Simulation summary

| formula | symmetry | functional | remark | result |
|---|---|---|---|---|
| La2TeSeHF | Imm2 | PBEsol | doubtful | m_h* (harmonic average over directions) 0.748 m_e |
| Mg2CdS2Se | Imm2 | vdW-DF3-opt2 | doubtful | m_h* (harmonic average over directions) 0.854 m_e |
| ZrTiSn2C4 | P3m1 | r²SCAN | - | m_h* (harmonic average over directions) 0.486 m_e |
| Be2STe | I-42d | GAM | - | m_h* (harmonic average over directions) 0.588 m_e; isotropic shear modulus μ (Hill approximation) 49.41 GPa; Young's modulus (Voigt–Reuss–Hill average) 118.7 GPa; elastic stiffness c11 114.7 GPa; elastic stiffness c12 40.24 GPa |
| Ba4MgTe5 | I4/mmm | r²SCAN | - | m_h* (harmonic average over directions) 0.563 m_e |
| Mg3HgS2SeTe | Cm | PBEsol+D3(BJ) | doubtful | m_h* (harmonic average over directions) 0.540 m_e |
| SrCa2As2 | P-3m1 | r²SCAN | - | m_h* (harmonic average over directions) 0.608 m_e |
| Zn2Cd4Se3STe2 | C2 | PBEsol | - | m_h* (harmonic average over directions) 0.159 m_e; isotropic shear modulus μ (Hill approximation) 17.29 GPa; Young's modulus (Voigt–Reuss–Hill average) 46.76 GPa; maximum zone-centre phonon frequency ω_max of the modelled cell 262.4 cm-1; Cd2ZnS2Te–Cd2ZnSe2Te mixing energy (I-4m2 endmembers as reference) 1.383 meV atom⁻¹; Poisson's ratio from the Hill-averaged bulk and shear moduli 0.352 |
| Ba2CsO6I | R3 | PBEsol | doubtful | m_h* (harmonic average over directions) 3.600 m_e |
| SrBa7O8 | P-6m2 | LAK | - | m_h* (harmonic average over directions) 0.981 m_e |
| LiSi2P3 | Imm2 | SCAN+rVV10 | - | m_h* (harmonic average over directions) 0.589 m_e |
| WPbRaO6 | P312 | mTASK | doubtful | m_h* (harmonic average over directions) 2.262 m_e |
| Ba4SiGe3O12 | P1 | r²SCAN | - | m_h* (harmonic average over directions) 4.121 m_e; isotropic shear modulus μ (Hill approximation) 27.36 GPa; Young's modulus (Voigt–Reuss–Hill average) 70.78 GPa; maximum zone-centre phonon frequency ω_max of the modelled cell 1003 cm-1; BaSiO3–BaGeO3 mixing energy (P212121 endmembers as reference) 2.218 meV atom⁻¹; Poisson's ratio from the Hill-averaged bulk and shear moduli 0.294 |
| calcium thioaluminate | I422 | PBEsol | doubtful | m_h* (harmonic average over directions) 1.090 m_e |
| LiZrNO | Pmmn | PBEsol+U | doubtful | m_h* (harmonic average over directions) 0.448 m_e |
| Ca2NaPO | P4/mmm | PBEsol | - | m_h* (harmonic average over directions) 0.223 m_e; isotropic shear modulus μ (Hill approximation) 50.54 GPa; Young's modulus (Voigt–Reuss–Hill average) 120.7 GPa; elastic stiffness c11 146.6 GPa; elastic stiffness c12 39.83 GPa |